First-principles data

At the rev-vdW-DF2 level, the band of the symmetric C-H stretch of CH3 bonded to C (one mode per cell) at the reacting site after the step ZnEt2 → ZnEt* + Et* on bare Mo(110) (1.1 nm² cell) (remark: the product may have lower forms) shows a mean bond length ⟨r⟩ of the stretching bonds of 1.106 Å.

At the r²SCAN+rVV10 level, the reaction Si2H6(g) → SiH3* + SiH3* (dissociative adsorption; SiH3 goes to the N atom and SiH3 to the Al atom) at two bonded surface atoms (bare Al and bare N) on clean (11-20) AlN (1.07 nm² cell) (remark: charges from the smooth valence density) shows a net Bader charge of the reacting N at the TS of -2.41 e and a net Bader charge of the reacting Al at the TS of 2.35 e.

According to r2SCAN, Pca21 Hf<sub>0.5</sub>Zr<sub>0.5</sub>O<sub>2</sub> with Se replacing 3.12% of the anions (stress-free, one quasi-random Hf16Zr16O62Se2 cell, uniform polarization reversal with oxygen crossing the cation planes, through Pbcm) (remark: not checked against measurements) has an activation barrier for ferroelectric switching of 99.5 meV per formula unit, a relative energy of the reversed state (initial state = 0, dopants not redistributed) of -1.3 meV per formula unit and a spontaneous polarisation along c, taken as half the switched charge of 58.1 μC/cm².

At the HSE06 at r²SCAN's lattice level, a substitutional magnesium impurity neighboring a carbon self-interstitial in cubic diamond (carbon) (charge -1, C1 but nearly Cs symmetry, local vibrational mode: the highest of 2 found about its light atoms, mostly of atoms other than the defect's C) shows a harmonic vibrational frequency of 1896 1/cm.